Calculated properties

With r2SCAN molecular dynamics, we obtain for one impact of a neutral 35 eV Ar atom on pristine amorphous Al2O3 surface (incident along the normal, on a line that passes 0.79 Å from O 0.6 Å below the top and 0.88 Å from Al 1.2 Å below the top, slab at 0 K, depths below the host's highest atom, negative above it) (remark: one trajectory, not a mean; a learned potential made the glass) a distance between the projectile and the closest atom at time 1 fs of 3.36 Å, a distance between the projectile and the closest atom at time 6 fs of 2.73 Å, a distance between the projectile and the closest atom at time 11 fs of 2.14 Å, a distance between the projectile and the closest atom at time 16.1 fs of 1.69 Å, a distance between the projectile and the closest atom at time 23 fs of 1.56 Å and a distance between the projectile and the closest atom at time 24.3 fs of 1.54 Å.

With HSE06, we obtain for C on O's site with added H near the interface of amorphous SiO2 on amorphous InGaZnO4 (2.5 Å into the amorphous InGaZnO4 from interface 2) (remark: one site in one model; its depth differs with its charge) a net spin moment, q = 0 of 1 μ_B and a largest Hirshfeld-projected spin on any one atom, an In atom, charge state 0 of 0.44 μ_B.

Calculations on a H atom occupying an O lattice site (H_O) in bromellite (BeO) (charge -1, H relaxed off the site, like an interstitial beside a vacancy) with HSE06 (partly with r2SCAN force constants) + T-matrix (remark: not checked against measurements; the defect's scattering is probably a little low; a charged defect's resonance can depend on the cell's size) yield a first (lowest) phonon-scattering resonance frequency, from phase shifts, whether sharp or broad of 7.8 THz.

Calculations on a vacancy of Y next to interstitial H in cubic Y2O3 [Ia-3] (charge -1, spin 1/2, on the Y site with 6 O at a mean 2.28 Å, about C1 symmetry, nucleus: O with 4 Y at 2.28 to 2.35 Å, 2.81 Å from the atom with the most spin) with PBEsol on HSE06 geometries (remark: this charge is never the stable one; the sign means little, as η is near 1) yield a ¹⁷O NQCC of 1.30 MHz.

With PBEsol with a finer k-mesh on r2SCAN+rVV10 geometries, we obtain for a shorted capacitor of polar (Pca21) ZrO2 (001) between W(110) electrodes (8 cation planes thick, bcc W strained to fit the film, abrupt single-domain model, polarization counted from cubic fluorite, with 1/2 O added and 1/2 H added for each outermost cation at its top interface, polarized away from the top interface) (remark: not checked against measurements; includes any change in the interface's reconstruction) an interface hydroxylation energy vs. O2 and H2 at 0 K, without corrections of -4.39 eV per OH added.

Calculations on the Mg-H pair (Mg_Al–H_i) in wurtzite AlN (charge +1, spin 1/2, about Cs symmetry, nucleus: N with 3 Al at 1.85 to 1.88 Å and 1 Mg at 1.98 Å, 3.29 Å from the atom with the most spin, mean of 2 alike) with r2SCAN on HSE06 geometries (remark: in a test radical the isotropic part was over 25% off the all-electron value) yield a ¹⁴N isotropic hyperfine coupling constant of 3.87 MHz and a ¹⁴N anisotropic hyperfine constant b (A∥ = a + 2b) of 3.65 MHz.

With harmonic transition-state theory on rev-vdW-DF2, we obtain for the reaction Ru(CH3)(CO)2* → Ru(CH3)(CO)* + CO* on Ru(0001) (remark: this method missed its lab check on barriers; a ligand is bound by another atom than usual) a log10(kf/s⁻¹) at 200 °C of 9.9, a log10(kf/s⁻¹) at 300 °C of 10.5 and a log10(kf/s⁻¹) at 400 °C of 10.9.

Calculations on a Co atom occupying a Nb lattice site (Co_Nb) in B-Nb2O5 [No. 15] with HSE06 (remark: less sure for a partly filled d or f shell; an unsure finite-size correction; a charge may not be stable; the host's gap is unsure; this method missed its lab check) yield an ε(4+/5+) − Ev of 0.33 eV and an Ec − ε(4+/5+) of 3.75 eV.

Calculations on the band of the antisymmetric Hf-O stretch of OH bonded to two Hf (4 modes per cell) on aminated monoclinic HfO2(001) with 3.8 bridging NH2 and 3.8 bridging OH per square nanometre (1.1 nm² cell) with PBEsol (remark: not checked against measurements; less sure, as it couples to atoms that were held; rough, from few k-points) yield a sum of the two in-plane components of the infrared intensity per cell of 1600 km/mol.

With RPBE, we obtain for Ti diffusion along the Σ5 (310)[001] symmetric tilt grain boundary in fcc Rh (remark: the same calculation in r2SCAN missed its lab check) a relative energy of substitutional Ti, referenced to the most stable Ti state there of 0.00 eV and an E(Ti interstitial or interstitialcy) − E(most stable Ti state there) of 0.99 eV.

Calculations on a C atom (in C3H9O3Si; bonded to 3 H and O; one of 3 alike) of the adsorbed product of the step O-H* + SiPh(OMe)3 → O-Si(OMe)3* + C6H6 on α-cristobalite SiO2 (101) with silanol number αOH = 4.9 nm⁻² (single silanols) (coverage 0.61 per nm²) with PBEsol ΔSCF on r2SCAN+rVV10 geometries (remark: not checked against measurements; the product may have lower forms) yield a ΔEB(C 1s) relative to C bonded to 3 H and O in the free SiPh(OMe)3 molecule of 0.24 eV.

With ωB97X-D3(BJ), we obtain for gaseous V(NtBu)F3⁻ (doublet, anion of: (tert-butylimido)trifluorovanadium) a Hirshfeld charge of the vanadium atom of 0.42 e, a tert-butylimide ligand charge (Hirshfeld) of -0.41 e, a least positive fluorine partial atomic charge (Hirshfeld) of -0.34 e, a most positive Hirshfeld charge on a single F atom of -0.33 e, a spin population (Hirshfeld) of the vanadium atom of 1.01 and a Hirshfeld spin population on the NtBu ligand of -0.10.